First-principles data

- Co2AgCu3Al2 in R3m: GGA-PBEsol net moment 0.15 μB per atom
- orthorhombic Ni2PdCo3 in No. 38: r²SCAN net moment 1.25 μB per atom